Simulation summary

compound, space group, system, functional, remark, work function [eV]
Hf3VAl2C2, P3m1, "(11-20) surface, 6.3 Å film", r²SCAN, -, 3.30
Sc-Zr-Fe compound ScZr₂Fe, Pnma, "(110) face, thickness t = 7.7 Å", GGA-PBEsol, -, 3.13
Rh-Ni compound RhNi₃, P6₃/mmc, "(0001) face, thickness t = 6.1 Å", v2-sregTM, -, 5.11
Mg8AuAl2, Immm, "(001) surface, 21.4 Å film", rev-vdW-DF2, -, 4.04
Nb-In compound Nb₂In₅, P4/mbm, "(100) face, thickness t = 10.0 Å", HSE12s+SOC, -, 4.10
In₄SnTe₅ (indium tin telluride), I4/mmm, "(100) face, thickness t = 6.6 Å", GGA-PBEsol, -, 4.48
Sc-Ir-Pt compound Sc₆Ir₅Pt, Cmmm, "(010) face, thickness t = 19.9 Å", HISS, -, 3.99
Ru-Co compound Ru₇Co, P6̄m2, "(112̄0) face, thickness t = 6.7 Å", HSE, doubtful, 4.36
Au6Ag5Sn, -, "(010) film, about 9 Å thick ({11-20} on the underlying hexagonal axes), with Li for the outermost Ag", GGA-PBEsol, -, 3.80
W-Co-Pt compound WCoPt₂, I4/mmm, "(100) face, thickness t = 3.8 Å", BEEF-vdW, -, 5.30
Co-V compound CoV, Pm3̄m, "(110) face, thickness t = 10.1 Å", optB88-vdW, -, 4.42
(100)-oriented UBC surface, Cmcm, thickness t = 5.4 Å, HSE, -, 3.37
Ag-Cu-Sn compound AgCuSn, F4̄3m, "(110) face, thickness t = 6.4 Å", HSE, doubtful, 4.33
Ti-In compound Ti₃In₂, R3̄m, "(0001) face, thickness t = 9.8 Å", r²SCAN, doubtful, 3.33
Ta₄Ga₂N (tantalum gallium nitride), Pbam, "(100) face, thickness t = 10.8 Å", GGA-PBEsol, -, 4.43
TaW₃Si₈ (tantalum tungsten silicide), C2/m, "(001) face, thickness t = 7.9 Å", GGA-PBEsol, -, 4.36